We ran PET-OMAD-S (machine-learned potential) on rhombohedral ordered Sr1.5Ca0.5IrRh3 (R3m) and found that its bulk modulus is 132 GPa.
We ran HSE06 on cubic Cu6LuO8 (Fm-3m) and found that its bulk modulus is 143 GPa.
We ran PET-OMAD-S (machine-learned potential) on K2CdSiTe4 (I-42m) and found that its bulk modulus is 19 GPa.
We ran PBEsol on MgBeHg4S6 (Cm) and found that its bulk modulus is 64 GPa.